Computed values

Ru(0001) with O adatoms occupying 25% of the hcp hollow sites in a (2×2) array, reaction MoO2Cl2 → MoO2Cl* + Cl*, surface cell area 1.01 nm² by rev-vdW-DF2//r²SCAN+rVV10 (remark: not checked against measurements) -> reaction energy from the separated reactants to the adsorbed products, with the surface annealed -2.60 eV
a-InGaZnO4, O atom (neighbours Ga at 1.88 Å (which has 3 O), Zn at 2.00 Å (4 O), Zn at 2.07 Å (4 O), In at 2.29 Å (6 O); 2.72 Å from the defect) at an O vacancy (charge +1; the missing O was bonded to 1 In, 1 Ga and 2 Zn; nearest metals Ga at 1.9 Å, Zn at 2.3 Å, In at 2.4 Å, Zn at 2.4 Å and In at 3.6 Å) by DFT (r2SCAN) (remark: not checked against measurements; a learned potential made the glass; it may ionize in a larger cell; this form is never the stable one in HSE06) -> ¹⁷O isotropic hfcc -95.0 MHz, oxygen-17 principal hyperfine parameter A of smallest magnitude -83.0 MHz, ¹⁷O HFC tensor principal value of intermediate magnitude -84.0 MHz, principal ¹⁷O hyperfine coupling constant of largest magnitude -118 MHz
bare Mo(110), reaction MoCl5 → MoCl5* (between the inhibitors) at a full inhibitor layer of butanethiol (bound by BuSH → C4H9S* + ½ H2; 5.9 per nm²), 1.54 nm² cell by rev-vdW-DF2//r²SCAN+rVV10 (remark: not checked against measurements; the inhibitors move aside, over an unknown barrier; the top may be a constrained point on the way into the layer) -> apparent activation energy relative to the separated reactants 1.67 eV
otherwise hydrogen-saturated 2×1 silicon (001) surface, band of the Si-H stretch of SiH bonded to B and two Si (one mode per cell) at the reacting site after the step BH3(g) → BH2* + H* (at the two atoms of one dimer (bare Si and bare Ge)), 2.4 nm² surface cell by rev-vdW-DF2 (remark: the product may have lower forms) -> vibrational frequency in the harmonic approximation 2033 1/cm
amorphous ternary oxide containing indium and zinc in a mole ratio of 1 to 1, Zn atom (bonded to 4 O; to 5 O without the defect; 3.59 Å from the defect) at interstitial H (charge -1; as a hydroxyl; nearest metals Zn at 2.4 Å, Zn at 2.4 Å, Zn at 2.5 Å, In at 2.7 Å and In at 3.0 Å) by DFT (r2SCAN) (remark: such values missed their lab check; a learned potential made the glass; it may ionize in a larger cell; metals trap two of the electrons, and in HSE06 such forms are almost never as stable as charge +1; the sign means little, as η is near 1) -> ⁶⁷Zn NMR quadrupolar coupling parameter C_Q -20.5 MHz, quadrupolar asymmetry 0.93
fluorinated (-111) surface of monoclinic ZrO2 with 18.0 F atoms per nm², reaction Zr* + 4 F* + 3 CH3OH(g) → Zr vacancy + ZrF(OCH3)3(g) + 3 HF(g) at a top Zr atom (originally bonded to already come out onto the surface, 6.4 Å from its site, and has 6 F), surface: rebuilt, cell area: 1.33 nm² by RPBE//r²SCAN+rVV10 (remark: r2SCAN+rVV10 missed its lab check on which materials etch; the surface has many rebuilt forms, and lower ones may exist; the surface is metastable, as it has a lower form) -> overall energy of reaction per atom etched 2.39 eV
amorphous SiO2 with 4.1 OH per nm², reaction O-H* + Ru(dmbd)(CO)3 → O-Ru(CO)3(dmbd·H)* (Ru(dmbd)(CO)3 = tricarbonyl(2,3-dimethylbutadiene)ruthenium) at a full inhibitor layer of acetic acid (bound by AcOH + OH* → C2H3O2* + H2O; 3.4 per nm²), 1.45 nm² cell, gas at 10 Pa by transition-state theory on ωB97M-V//r²SCAN+rVV10 (remark: not checked against measurements; one patch of a glass that a learned potential made; the slab has a lower form; with estimated vibrations) -> log10 of the forward rate constant from the adsorbed state (s⁻¹) at 250 °C -12.4
fcc Ir(111) – a-W2C – fcc Ir(111) junction, a-W2C melt-quenched and about 10 Å thick, mean of 3 small samples, listed from the bottom up, close-packed rows parallel, the two leads aligned by r²SCAN + Landauer transport (remark: this method missed its lab check on sharp joins of pure metals; a learned potential made the glass) -> AR 2.61 fΩ m²
gas-phase dissociative electron attachment e⁻ + Zr(NEt2) → Zr⁻ + NEt2 by ωB97M-V//ωB97X-D3(BJ) (remark: not checked against measurements; a ground state's spin is unsure; an atom's spin-orbit lowering may be too small) -> thermochemical reaction threshold ΔE(0 K) 3.08 eV
one Au atom on free-standing monolayer 1H-WSe2 with two neighbouring empty Se columns by RPBE on r²SCAN+rVV10 geometries (remark: not checked against measurements; leaving the opening costs more) -> E_b for penetration through the sheet, from the landing site 1.61 eV
HfF4 bulk phase [C2/c], etch reaction HfF4(s) + 3 CH3OH(g) → HfF(OCH3)3(g) + 3 HF(g) by RPBE//r²SCAN+rVV10 (remark: only r2SCAN+rVV10 has a lab check's verdict) -> overall energy of reaction per atom etched 1.96 eV
acid dissociation equilibrium [Cr(H2O)6]³⁺ ⇌ [Cr(OH)(H2O)5]²⁺ + H⁺ in water by r²SCAN-D4/SMD//B3LYP-D4 with no outer waters and a literature proton hydration energy (remark: the same calculation in ωB97M-V/SMD missed its lab check; the method's mean absolute error on like measurements is 4.0 log units) -> pK_a at 25 °C -5.1